Computed values

HSE06 on r2SCAN geometries gives an O atom (bonded to 1 In, 1 Ga and 2 Zn; 3.64 Å from the defect) at an O vacancy holding one H (charge -1; as H on metal; the missing O was bonded to 1 In and 3 Zn; nearest metals Zn at 2.0 Å, Zn at 2.2 Å, In at 2.2 Å, Zn at 2.4 Å and Zn at 3.2 Å) in amorphous InGaZnO_x (In/Ga/Zn molar ratio 2/1/3) (remark: such values missed their lab check; a learned potential made the glass; it may ionize in a larger cell; metals trap two of the electrons, and in HSE06 such forms are almost never as stable as charge +1) a C_Q(¹⁷O) of -2.38 MHz.
PBEsol ΔSCF on r2SCAN+rVV10 geometries gives a surface Y atom (bonded to 5 O, and to F of the adsorbate; 1.5 Å below the adsorbate-free surface's top heavy atom) beside reacted hexafluoroacetylacetone (enol) (split into C5HF6O2 (on Y) and H (on O)) on fluorinated bixbyite Y2O3(111) surface (3.1 bridging F/nm²) (areal coverage of 0.52 per square nanometer) (remark: its lab check passed, but had no case like this; its calibration, in a metal, may not carry over; other products may be lower; less sure for a transition metal in a compound) a BE(Y 3d5/2) relative to E_vac of the surface prior to adsorption (single-line experimental calibration) of 161.23 eV.
CCSD(T)//ωB97X-D3(BJ) predicts that gaseous CuCp(OH) (name: (cyclopentadienyl)(hydroxo)copper) (remark: not checked against measurements) has a vertical ionisation energy (VIE) of 8.49 eV, an adiabatic ionisation potential (AIP) of 8.28 eV, a vertical electron affinity EA_v of 2.06 eV, an adiabatic electron affinity (rearranged anion) of 2.40 eV and a vertical photodetachment energy of the anion in its rearranged form of 2.97 eV.
HSE06 predicts that a carbon–oxygen defect pair (C_P–O_P) in zinc blende InP [F-43m] (most stable geometry for each charge state) has a formation energy relative to the unstrained crystal at -1.5% hydrostatic volume strain, defect charge 0 of -224 meV, a formation energy relative to the unstrained crystal at +1.5% hydrostatic volume strain, defect charge 0 of 210 meV, a strain-induced change in formation energy of the defect in charge state 0, most favourable orientation, (001) biaxial strain of -2% of -308 meV, a strain-induced change in formation energy of the defect in charge state 0, most favourable orientation, (001) biaxial strain of +2% of 212 meV, a formation enthalpy change of the defect in charge state 0 with uniaxial loading along [110] to -1% strain, preferred orientation of -98 meV and a formation enthalpy change of the defect in charge state 0 with uniaxial loading along [110] to +1% strain, preferred orientation of 17 meV.
HSE06 gives a-In-Ga-Zn-O (In:Ga:Zn = 10:1:1) containing an H_i defect (simulation cell of 177 atoms, sample ID 7, Fermi level at the conduction band bottom, energies vs. ½H2) (remark: a learned potential made the glass; the activation energy is too high, to judge by measurements) an E_f + Em (lowest formation energy, long-range migration barrier), q = +1 of -0.33 eV.
r2SCAN with semicore states predicts that an O atom (bonded to 3 In and 1 Ga at 2.03 to 2.18 Å) in amorphous In-Ga oxide (In:Ga = 2:1) (defect-free, quenched sample 6) (remark: such values missed their lab check; a learned potential made the glass) has a C_Q(¹⁷O) of 3.14 MHz.
HSE06 predicts that a sodium–titanium defect pair (Na_Mg–Ti_Mg) in periclase (MgO) (charge 0, spin 1/2, about Cs symmetry, nucleus: O with 1 Ti at 1.98 Å, 4 Mg at 2.04 to 2.22 Å and 1 Na at 2.24 Å, 1.98 Å from the atom with the most spin) has a smallest-magnitude principal value of the ¹⁷O hyperfine tensor of 2.07 MHz, an intermediate-magnitude principal value of the ¹⁷O hyperfine tensor of 2.34 MHz, a principal component of A(¹⁷O) with the largest absolute value of 3.74 MHz and a core-polarisation term of the isotropic ¹⁷O HFCC of -1.63 MHz.
r2SCAN+rVV10//rev-vdW-DF2 gives the reaction SiBrCH3* → CH3* + SiBr* on Si/Ti-terminated C54-TiSi2(131) (axes a < b < c) (remark: not checked against measurements) a reaction energy for separately adsorbed reactants and products of 0.59 eV.
HSE06 on r2SCAN geometries gives an O atom (bonded to 3 Ga; 3.18 Å from the defect) at an O vacancy (charge +2; the missing O was bonded to 3 Ga; nearest metals Ga at 2.1 Å, Ga at 2.5 Å, Ga at 2.8 Å, Ga at 3.1 Å and Ga at 3.2 Å) in a-InGaO (In:Ga = 1:5) (remark: such values missed their lab check; a learned potential made the glass) a C_Q(¹⁷O) of 5.47 MHz.
PBEsol ΔSCF on r2SCAN+rVV10 geometries predicts that a Cl atom (in Cl4Si2; bonded to Si; one of 4 alike) of reacted Si2Cl6 (split into Cl4Si2 (on O) and 2 × Cl (on Hf)) on hydroxylated (-111) facet of m-HfO2 bearing 2.3 terminal and 2.3 bridging OH groups plus 2.3 adsorbed H2O per nm² (areal coverage of 0.76 per square nanometer) (remark: not checked against measurements; other products may be lower) has a Cl 2p3/2 XPS chemical shift referenced to the Cl atom bonded to Si in the free Si2Cl6 molecule of -1.95 eV.
r2SCAN+rVV10 predicts that the band of the twist of CH2 bonded to C and N (mixed with the rock of CH3 bonded to C; the lower in wavenumber of 2 such; one mode per cell) at the reacting site before the step O-SiH2(NEt2)* + H2O → O-SiH2(OH)* + HNEt2 (earlier: SiH2(NEt2)2 binds at O-H and loses NEt2 as HNEt2) on amorphous InGaZnO4 with 6.9 OH per nm² (1.2 nm² cell) (remark: such values missed their lab check in r2SCAN+rVV10; one small patch, and a learned potential made the glass) has a harmonic frequency of 1318 cm⁻¹.
r2SCAN molecular dynamics predicts that the recoil ejection of Br from the surface of Br-modified Si(100) (8.5 Br atoms/nm² added to the clean p(2×2) buckled-dimer surface) (outermost Br coordinated to 1 Si of the surface, kicked straight out along the normal, lateral cell area 1.18 nm², 0 K) (remark: not checked against measurements) has an estimated final outward KE of escaped Br3Si following a recoil of 3.668 eV of 0.34 eV, an estimated final outward KE of escaped Br3Si following a recoil of 4.035 eV of 0.54 eV, an estimated final outward KE of escaped Br3Si following a recoil of 4.884 eV of 0.67 eV and an estimated final outward KE of escaped Br3Si following a recoil of 5.283 eV of 0.78 eV.
HISS predicts that a fluorine–hydrogen defect pair (F_O–H_i) in low quartz (SiO2) (M_tot = 1 μ_B at q = +1, M_tot = 0 μ_B at q = 0) (remark: one charge is never the lowest (negative U); one vibration describes it poorly; such barriers missed their lab check, and real ones can be far lower) has a classical electron-capture energy barrier from the crossing of the configuration-coordinate curves, initial charge +1 of 2.37 eV.
HSE06 ΔSCF on r2SCAN geometries gives Al on Sc's site next to a vacancy of O in cubic Sc2O3 [Ia-3] (charge 0, on the Sc site with 6 O at 2.12 Å, atom: Sc with 5 O at 2.07 to 2.15 Å, 2.1 Å from the defect) (remark: such values missed their lab check, which had only other elements) a scandium 2p core-electron binding energy minus its value at the same site in the defect-free lattice of -1.41 eV and a Sc 2p core-level shift with respect to the site-averaged pristine bulk value of -1.44 eV.
HSE06-D3(BJ)//r2SCAN+rVV10 with a ωB97M-V cluster correction gives the etch step (*Ge)2Ge(OH)2 + H2O(g) + NH3(g) → (*Ge)Ge(OH)3 + *GeH + NH3(g) (H2O breaking the Ge-Ge back bond, with NH3 as the proton's relay; once the site has reacted with 1 H2O) on Ge(100)-(2×1):H with one H per dimer atom (1.28 nm² slab model) (remark: r2SCAN+rVV10 missed its lab check on barriers; a barrierless path may exist; a higher saddle may lie on the way; the saddle covers only a later part of the step; the saddle covers only part of the step) a backward barrier from the surface-bound products of 1.09 eV.
HSE06 on r2SCAN geometries predicts that an O atom (neighbours Ga at 1.84 Å (which has 4 O), Ga at 1.91 Å (4 O), Ga at 2.01 Å (3 O); 2.95 Å from the defect) at an O vacancy (charge 0; the missing O was bonded to 3 Ga; nearest metals Ga at 1.4 Å, Ga at 1.5 Å, Ga at 2.3 Å, Ga at 3.3 Å and Ga at 3.3 Å) in non-crystalline Ga2O3 (remark: such values missed their lab check; a learned potential made the glass) has a C_Q(¹⁷O) of 6.29 MHz and an electric field gradient asymmetry parameter of 0.49.
r2SCAN+rVV10 gives the etch step *Zn + *SH + HBr(g) → *Zn-Br + H2S(g) (HBr turning SH into H2S; once the site has reacted with 1 HBr) on bare zinc-blende ZnS(110) (1.22 nm² cell) (remark: the saddle may be that of another motion) a Bader charge of the reacting S atom at the transition state of -0.10 e, a Bader charge of the reacting Br atom at the transition state of -0.64 e and a Bader charge of the reacting H atom at the transition state of 0.12 e.
HSE06 gives a chlorine–hafnium defect pair (Cl_O–Hf_Al) in α-Al2O3 (charge +1, spin 1/2, about C1 symmetry, nucleus: Cl with 3 Al at 2.13 to 2.27 Å and 1 Hf at 2.37 Å, part of the defect, 2.37 Å from the atom with the most spin) (remark: the isotropic part lacks core polarization; in a test radical the isotropic part was over 25% off the all-electron value) a smallest-magnitude principal value of the ³⁵Cl hyperfine tensor of -1.07 MHz, an intermediate-magnitude principal value of the ³⁵Cl hyperfine tensor of 1.75 MHz and a largest-magnitude principal value of the ³⁵Cl hyperfine tensor of -3.68 MHz.
HSE06 predicts that substitutional cobalt on the tin site in rutile SnO2 (most stable geometry for each charge state) (remark: not checked against measurements) has a (0/-1) defect level above the top of the valence band of 1.11 eV, a pressure coefficient of the (0/-1) charge transition level with respect to the valence band edge of 42 meV/GPa and a pressure coefficient of EC − ε(0/-1) of 13 meV/GPa.
r2SCAN+rVV10 gives the etch step COF2(g) → COF (on 1 O and 1 Ti) + F (on 1 Ti) (COF2 breaking its C-F bond) on adsorbate-free anatase TiO2(001) (A = 1.28 nm² per surface cell) (remark: the surface is metastable, as it has a lower form) a zero-point energy correction to the reaction energy, from separated reactants to product of 0.07 eV.
r²SCAN gives HfO2 (Pca2₁) doped with Sn at 6.25% of the cation sublattice ((111) epitaxial film, 0% biaxial strain, alloy modeled by one Hf30Sn2O64 SQS, polarization reversal of 32 formula units along the lowest path found without constraints) (remark: not checked against measurements) a polarization reversal barrier of 55.9 meV per formula unit.
transition-state theory on r2SCAN+rVV10 with PBEsol's prefactor predicts that a single In adatom at a type-A step edge (square microfacet) of Pt(111) (remark: this method missed its lab check on barriers; the slab's magnetism may be an artefact; the prefactor is assumed, and may be tenfold off) has a step-edge exchange rate per path for adatom descent at 25 °C of 34 s⁻¹, a step-edge exchange rate per path for adatom descent at 100 °C of 4600 s⁻¹, a step-edge exchange rate per path for adatom descent at 250 °C of 1.2e+06 s⁻¹ and a step-edge exchange rate per path for adatom descent at 400 °C of 2.7e+07 s⁻¹.
RPBE predicts that grain-boundary diffusion of F in the bcc W Σ13 (431)[-111] symmetric tilt boundary (remark: the same calculation in r2SCAN missed its lab check) has an energy barrier for interstitial fluorine migration parallel to [-111] of 0.59 eV and an energy barrier for interstitial fluorine migration parallel to [2-57] of 2.12 eV.
transition-state theory on HSE06-D3(BJ)//r2SCAN+rVV10 with a ωB97M-V cluster correction gives the reaction Si3H8(g) → Si2H5* + SiH3* (dissociative adsorption; Si2H5 goes to the Ge atom and SiH3 to the Sn atom) at neighbouring atoms of two dimers in one row (bare Ge and bare Sn) on H/Ge(001)-(2×1), H-covered everywhere but the reaction site (lateral cell area of 2.56 nm²) (remark: r2SCAN+rVV10 missed its lab check on barriers; a lower path may exist) a log10(rate/s⁻¹) per free site from the gas at 1 Torr, 300 °C of -1.4, a log10(rate/s⁻¹) per free site from the gas at 1 Torr, 400 °C of -1.2, a log10(rate/s⁻¹) per free site from the gas at 1 Torr, 500 °C of -1.1, a base-10 logarithm of the rate constant (s⁻¹) at 300 °C, with the adsorbed state as the initial state of 4.6, a base-10 logarithm of the rate constant (s⁻¹) at 400 °C, with the adsorbed state as the initial state of 5.7 and a base-10 logarithm of the rate constant (s⁻¹) at 500 °C, with the adsorbed state as the initial state of 6.5.